At the r2SCAN level, a Si dangling bond (backed by three O) with added H near the interface of SiO2 on Si0.5Ge0.5(001) strained to Si (3.2 Å into the a-SiO2 from interface 2) (remark: one site in one model; shallow levels aren't counted; a lower structure may be missing) shows a stable charge state across the Si0.5Ge0.5 band gap of 0.00 e.